Computed values

| Crystal | Space group | Functional | Remark | ΔHf [eV atom⁻¹] |
|---|---|---|---|---|
| intermetallic HfNbV4 | F-43m, #216 | HSE06 | - | 0.0 |
| ordered Rb0.5K0.5TlCl2 | P2/m, #10 | mBEEF | - | -1.7 |
| Au3AlGa2Se6 (gold aluminum gallium selenide) | C2/m, #12 | rMS-RPBEl | - | -0.3 |
| intermetallic TiW2 | I4/mmm, #139 | RPA@r2SCAN | - | 0.0 |
| Sn5Si3C2 | R3m | LDA | doubtful: it includes the strain energy of another functional's geometry | 0.5 |
| Ag2GeSeTe3Zn | Cm, #8 | PET-MAD-S 1.6 (machine-learned potential) | - | -0.2 |
| AsGa7P2Sb4 | R3m, #160 | mBEEF | doubtful: it includes the strain energy of another functional's geometry | -0.2 |
| B11 AuTi | P4/nmm, #129 | PET-OMAD-S (machine-learned potential) | - | -0.5 |
| Ag2HgSe4Si | Pmn2_1, #31 | MACE-MPA-0 (machine-learned potential) | - | -0.3 |
| ordered SeIBr0.25Cl0.75 | P1, #1 | rVV10 | - | -0.3 |
| Y2TiInN (yttrium titanium indium nitride) | P4/mmm, #123 | r²SCAN | - | -1.1 |
| TiCrSe2 (titanium chromium selenide) | P-31m, #162 | LDA | doubtful | -0.7 |
| GaO | F-43m | PBEsol | - | -1.1 |
| IO2F | Cc | SCAN+rVV10 | - | -0.9 |
| Sc3PdAl3Si2 (scandium palladium aluminum silicide) | P-62m, #189 | MACE-MPA-0 (machine-learned potential) | - | -0.8 |
| SrIrAl4Si2 | P4/mmm | r2SCAN-L | - | -0.6 |
| intermetallic NiLi7 | Fm-3m, #225 | LAK | - | 0.1 |
| Al2As6Ga5Sb | R3m, #160 | PBEsol | - | -0.3 |
| NaLaSn2O6 (sodium lanthanum tin oxide) | R3, #146 | WC | - | -2.1 |
| GeIrNiSi | Pmn2_1, #31 | SCAN | doubtful: it includes the strain energy of another functional's geometry | -0.6 |
| ordered Cd0.25Zn0.75Te0.25S0.25Se0.5 | Amm2, #38 | r2SCAN+rVV10+SOC | doubtful: it includes the strain energy of another functional's geometry | -0.7 |
| Sc3TiIr4 | P4/mmm | HSE06 | doubtful: it includes the strain energy of another functional's geometry | -1.2 |
| Br2Cl4CsInZn | C2, #5 | r2SCAN+D4+SOC | doubtful: it includes the strain energy of another functional's geometry | -1.6 |
| MgCd2HgSe4 | I-42m | PET-MAD-S 1.6 (machine-learned potential) | - | -0.8 |
| intermetallic Fe4RuIrAl6 | I4/mmm, #139 | PBEsol | - | -0.5 |
| BaN2Sr4Te2 | C2/m, #12 | r²SCAN | - | -1.2 |
| intermetallic YHfPt4Al2 | P-6m2, #187 | PET-OMat-S (machine-learned potential) | - | -1.2 |
| ordered RbMg0.5Cd0.5F3 | Fm-3m, #225 | mBEEF | - | -3.1 |
| Pt3Si2 | P-3m1 | RPA@r2SCAN | - | -0.5 |
| HfTiMoNi | P4mm | LDA | - | -0.3 |
| Cs2Pb2Br3Cl3 | Cm | vdW-DF-cx | doubtful: it includes the strain energy of another functional's geometry | -1.6 |
| BaVF6 (barium vanadium fluoride) | R-3m, #166 | WC | doubtful: it includes the strain energy of another functional's geometry | -3.3 |